Sc2GeN (P63/mmc) | r2SCAN | net transport spin polarization along the majority-spin direction: 0.00 % | smallest unscreened plasma frequency for any polarisation direction: 1.82 eV | intraband plasma frequency maximised over crystal directions: 4.78 eV | ρ × λ: 19.2 10⁻¹⁶ Ω m² | best-axis ρλ product: 13.9 10⁻¹⁶ Ω m² | ρλ along the worst axis: 83.8 10⁻¹⁶ Ω m²
CaBi3O6 (R-3) | r2SCAN | net transport spin polarization along the majority-spin direction: 0.00 % | smallest unscreened plasma frequency for any polarisation direction: 1.05 eV | intraband plasma frequency maximised over crystal directions: 4.48 eV | ρ × λ: 29.2 10⁻¹⁶ Ω m² | best-axis ρλ product: 11.2 10⁻¹⁶ Ω m² | ρλ along the worst axis: 150.3 10⁻¹⁶ Ω m²
Lu2PSe (#194) | r2SCAN+rVV10 | net transport spin polarization along the majority-spin direction: 0.00 % | r.m.s. velocity on the Fermi surface: 6.41 10⁵ m/s | smallest unscreened plasma frequency for any polarisation direction: 1.43 eV | ρ × λ: 19.1 10⁻¹⁶ Ω m² | best-axis ρλ product: 13.4 10⁻¹⁶ Ω m² | ρλ along the worst axis: 136.3 10⁻¹⁶ Ω m²
Ca2AlGeO6 (Fm-3m) | r2SCAN+rVV10 | net transport spin polarization along the majority-spin direction: 0.00 % | r.m.s. velocity on the Fermi surface: 2.65 10⁵ m/s | smallest unscreened plasma frequency for any polarisation direction: 2.59 eV | ρ × λ: 19.5 10⁻¹⁶ Ω m² | best-axis ρλ product: 19.5 10⁻¹⁶ Ω m² | ρλ along the worst axis: 19.5 10⁻¹⁶ Ω m²
ordered Hf0.5Zr0.5N (#166) | r2SCAN | net transport spin polarization along the majority-spin direction: 0.00 % | smallest unscreened plasma frequency for any polarisation direction: 7.08 eV | intraband plasma frequency maximised over crystal directions: 8.14 eV | ρ × λ: 7.9 10⁻¹⁶ Ω m² | best-axis ρλ product: 7.5 10⁻¹⁶ Ω m² | ρλ along the worst axis: 9.1 10⁻¹⁶ Ω m²
YScTe2 (P-3m1) | r2SCAN | net transport spin polarization along the majority-spin direction: 0.00 % | smallest unscreened plasma frequency for any polarisation direction: 2.83 eV | intraband plasma frequency maximised over crystal directions: 3.71 eV | ρ × λ: 21.3 10⁻¹⁶ Ω m² | best-axis ρλ product: 15.8 10⁻¹⁶ Ω m² | ρλ along the worst axis: 25.9 10⁻¹⁶ Ω m²
CaIn3N4 (#215) | r2SCAN+rVV10 | net transport spin polarization along the majority-spin direction: -100 % | r.m.s. velocity on the Fermi surface: 0.66 10⁵ m/s | smallest unscreened plasma frequency for any polarisation direction: 0.98 eV | ρ × λ: 41.4 10⁻¹⁶ Ω m² | best-axis ρλ product: 41.4 10⁻¹⁶ Ω m² | ρλ along the worst axis: 41.4 10⁻¹⁶ Ω m²
LuTe3 (#63) | r2SCAN+rVV10 | net transport spin polarization along the majority-spin direction: 0.00 % | r.m.s. velocity on the Fermi surface: 14.91 10⁵ m/s | smallest unscreened plasma frequency for any polarisation direction: 0.59 eV | ρ × λ: 20.2 10⁻¹⁶ Ω m² | best-axis ρλ product: 13.0 10⁻¹⁶ Ω m² | Drude plasma frequency for E ∥ a: 7.28 eV
AlS2 (#164) | r2SCAN | net transport spin polarization along the majority-spin direction: 0.00 % | smallest unscreened plasma frequency for any polarisation direction: 3.92 eV | intraband plasma frequency maximised over crystal directions: 6.28 eV | ρ × λ: 11.4 10⁻¹⁶ Ω m² | best-axis ρλ product: 7.3 10⁻¹⁶ Ω m² | ρλ along the worst axis: 16.0 10⁻¹⁶ Ω m²
ordered Hf0.25Ti0.75 (#194) | r2SCAN | net transport spin polarization along the majority-spin direction: 0.00 % | smallest unscreened plasma frequency for any polarisation direction: 3.60 eV | intraband plasma frequency maximised over crystal directions: 3.60 eV | ρ × λ: 13.3 10⁻¹⁶ Ω m² | best-axis ρλ product: 12.1 10⁻¹⁶ Ω m² | ρλ along the worst axis: 14.1 10⁻¹⁶ Ω m²
HfZrC2 (R-3m) | r2SCAN | net transport spin polarization along the majority-spin direction: 0.00 % | smallest unscreened plasma frequency for any polarisation direction: 3.47 eV | intraband plasma frequency maximised over crystal directions: 3.49 eV | ρ × λ: 29.8 10⁻¹⁶ Ω m² | best-axis ρλ product: 29.5 10⁻¹⁶ Ω m² | ρλ along the worst axis: 29.9 10⁻¹⁶ Ω m²
ZrAg2 (P6/mmm) | r2SCAN | net transport spin polarization along the majority-spin direction: 0.00 % | smallest unscreened plasma frequency for any polarisation direction: 4.72 eV | intraband plasma frequency maximised over crystal directions: 5.99 eV | ρ × λ: 10.4 10⁻¹⁶ Ω m² | best-axis ρλ product: 8.1 10⁻¹⁶ Ω m² | ρλ along the worst axis: 12.1 10⁻¹⁶ Ω m²
WAl4 (#8) | r2SCAN | net transport spin polarization along the majority-spin direction: 0.00 % | smallest unscreened plasma frequency for any polarisation direction: 1.32 eV | intraband plasma frequency maximised over crystal directions: 3.02 eV | ρ × λ: 34.5 10⁻¹⁶ Ω m² | best-axis ρλ product: 20.3 10⁻¹⁶ Ω m² | ρλ along the worst axis: 73.9 10⁻¹⁶ Ω m²
HoScHg (#62) | PBEsol | net transport spin polarization along the majority-spin direction: 0.00 %
LiHf4S7 (#160) | r2SCAN+rVV10 | net transport spin polarization along the majority-spin direction: 0.00 % | r.m.s. velocity on the Fermi surface: 6.47 10⁵ m/s | smallest unscreened plasma frequency for any polarisation direction: 0.07 eV | ρ × λ: 27.5 10⁻¹⁶ Ω m² | best-axis ρλ product: 18.3 10⁻¹⁶ Ω m² | Drude plasma frequency for E ∥ a: 4.25 eV
ordered Ta0.5Nb0.5C (#123) | r2SCAN | net transport spin polarization along the majority-spin direction: 0.00 % | smallest unscreened plasma frequency for any polarisation direction: 7.83 eV | intraband plasma frequency maximised over crystal directions: 8.02 eV | ρ × λ: 7.2 10⁻¹⁶ Ω m² | best-axis ρλ product: 7.1 10⁻¹⁶ Ω m² | ρλ along the worst axis: 7.2 10⁻¹⁶ Ω m²
Ag2Au3Ga (#15) | r2SCAN | net transport spin polarization along the majority-spin direction: 0.00 % | smallest unscreened plasma frequency for any polarisation direction: 6.53 eV | intraband plasma frequency maximised over crystal directions: 6.92 eV | ρ × λ: 12.2 10⁻¹⁶ Ω m² | best-axis ρλ product: 11.6 10⁻¹⁶ Ω m² | ρλ along the worst axis: 12.7 10⁻¹⁶ Ω m²
In2Sn2Te3 (#166) | r2SCAN | net transport spin polarization along the majority-spin direction: 0.00 % | smallest unscreened plasma frequency for any polarisation direction: 1.14 eV | intraband plasma frequency maximised over crystal directions: 1.19 eV | ρ × λ: 192.8 10⁻¹⁶ Ω m² | best-axis ρλ product: 174.9 10⁻¹⁶ Ω m² | ρλ along the worst axis: 203.2 10⁻¹⁶ Ω m²
CsMo3O9 (#191) | r2SCAN+rVV10 | net transport spin polarization along the majority-spin direction: 0.00 % | r.m.s. velocity on the Fermi surface: 7.71 10⁵ m/s | smallest unscreened plasma frequency for any polarisation direction: 2.80 eV | ρ × λ: 31.3 10⁻¹⁶ Ω m² | best-axis ρλ product: 18.3 10⁻¹⁶ Ω m² | ρλ along the worst axis: 48.5 10⁻¹⁶ Ω m²
ScTiB4 (#191) | r2SCAN | net transport spin polarization along the majority-spin direction: 0.00 % | smallest unscreened plasma frequency for any polarisation direction: 5.15 eV | intraband plasma frequency maximised over crystal directions: 5.42 eV | ρ × λ: 11.3 10⁻¹⁶ Ω m² | best-axis ρλ product: 10.9 10⁻¹⁶ Ω m² | ρλ along the worst axis: 12.3 10⁻¹⁶ Ω m²
Sc3SeS3 (#214) | r2SCAN | net transport spin polarization along the majority-spin direction: 0.00 % | smallest unscreened plasma frequency for any polarisation direction: 2.53 eV | intraband plasma frequency maximised over crystal directions: 2.53 eV | ρ × λ: 30.1 10⁻¹⁶ Ω m² | best-axis ρλ product: 30.1 10⁻¹⁶ Ω m² | ρλ along the worst axis: 30.1 10⁻¹⁶ Ω m²
BiSn2O6 (#136) | r2SCAN | net transport spin polarization along the majority-spin direction: 0.00 % | smallest unscreened plasma frequency for any polarisation direction: 1.12 eV | intraband plasma frequency maximised over crystal directions: 2.54 eV | ρ × λ: 34.8 10⁻¹⁶ Ω m² | best-axis ρλ product: 25.5 10⁻¹⁶ Ω m² | ρλ along the worst axis: 130.9 10⁻¹⁶ Ω m²
InNbS2 (#187) | r2SCAN | net transport spin polarization along the majority-spin direction: 0.00 % | smallest unscreened plasma frequency for any polarisation direction: 2.57 eV | intraband plasma frequency maximised over crystal directions: 3.37 eV | ρ × λ: 25.9 10⁻¹⁶ Ω m² | best-axis ρλ product: 22.4 10⁻¹⁶ Ω m² | ρλ along the worst axis: 37.6 10⁻¹⁶ Ω m²
laitakarite (Bi4Se2S) | r2SCAN+rVV10 | net transport spin polarization along the majority-spin direction: 0.00 % | r.m.s. velocity on the Fermi surface: 4.18 10⁵ m/s | smallest unscreened plasma frequency for any polarisation direction: 0.76 eV | ρ × λ: 187.6 10⁻¹⁶ Ω m² | best-axis ρλ product: 146.4 10⁻¹⁶ Ω m² | ρλ along the worst axis: 428.8 10⁻¹⁶ Ω m²
TiMoN2 (Pmmn) | r2SCAN | net transport spin polarization along the majority-spin direction: 0.00 % | smallest unscreened plasma frequency for any polarisation direction: 2.16 eV | intraband plasma frequency maximised over crystal directions: 2.38 eV | ρ × λ: 33.6 10⁻¹⁶ Ω m² | best-axis ρλ product: 30.3 10⁻¹⁶ Ω m² | ρλ along the worst axis: 39.3 10⁻¹⁶ Ω m²
KBaNb2O5F (#123) | r2SCAN | net transport spin polarization along the majority-spin direction: 0.00 % | smallest unscreened plasma frequency for any polarisation direction: 0.89 eV | intraband plasma frequency maximised over crystal directions: 4.76 eV | ρ × λ: 20.8 10⁻¹⁶ Ω m² | best-axis ρλ product: 14.1 10⁻¹⁶ Ω m² | ρλ along the worst axis: 386.5 10⁻¹⁶ Ω m²
Sn2GeAs2 (R-3m) | r2SCAN | net transport spin polarization along the majority-spin direction: 0.00 % | smallest unscreened plasma frequency for any polarisation direction: 4.92 eV | intraband plasma frequency maximised over crystal directions: 5.93 eV | ρ × λ: 18.3 10⁻¹⁶ Ω m² | best-axis ρλ product: 15.0 10⁻¹⁶ Ω m² | ρλ along the worst axis: 20.6 10⁻¹⁶ Ω m²
Hg2GaC (#14) | r2SCAN | net transport spin polarization along the majority-spin direction: 0.00 % | smallest unscreened plasma frequency for any polarisation direction: 0.51 eV | intraband plasma frequency maximised over crystal directions: 4.99 eV | ρ × λ: 26.7 10⁻¹⁶ Ω m² | best-axis ρλ product: 16.1 10⁻¹⁶ Ω m² | ρλ along the worst axis: 678.0 10⁻¹⁶ Ω m²
SnSb4As3 (#6) | r2SCAN | net transport spin polarization along the majority-spin direction: 0.00 % | smallest unscreened plasma frequency for any polarisation direction: 3.01 eV | intraband plasma frequency maximised over crystal directions: 3.70 eV | ρ × λ: 34.2 10⁻¹⁶ Ω m² | best-axis ρλ product: 30.8 10⁻¹⁶ Ω m² | ρλ along the worst axis: 42.6 10⁻¹⁶ Ω m²
Y2Co3Al9 (Cmcm) | r2SCAN | net transport spin polarization along the majority-spin direction: 0.00 % | smallest unscreened plasma frequency for any polarisation direction: 1.96 eV | intraband plasma frequency maximised over crystal directions: 3.28 eV | ρ × λ: 22.5 10⁻¹⁶ Ω m² | best-axis ρλ product: 16.8 10⁻¹⁶ Ω m² | ρλ along the worst axis: 44.3 10⁻¹⁶ Ω m²
Y4SbTe3 (#164) | r2SCAN | net transport spin polarization along the majority-spin direction: 0.00 % | smallest unscreened plasma frequency for any polarisation direction: 2.02 eV | intraband plasma frequency maximised over crystal directions: 3.26 eV | ρ × λ: 29.5 10⁻¹⁶ Ω m² | best-axis ρλ product: 24.9 10⁻¹⁶ Ω m² | ρλ along the worst axis: 47.0 10⁻¹⁶ Ω m²
Ti3Al (#194) | r2SCAN | net transport spin polarization along the majority-spin direction: 0.00 % | smallest unscreened plasma frequency for any polarisation direction: 1.64 eV | intraband plasma frequency maximised over crystal directions: 3.15 eV | ρ × λ: 26.3 10⁻¹⁶ Ω m² | best-axis ρλ product: 14.2 10⁻¹⁶ Ω m² | ρλ along the worst axis: 45.9 10⁻¹⁶ Ω m²